With HSE06 hybrid DFT, we obtain for hexagonal dilithium peroxide (#194) (+1.5% strain applied along the [1-100] axis) (remark: doubtful) a directional harmonic mean hole mass ⟨1/mh*⟩⁻¹ of 2.393 m0.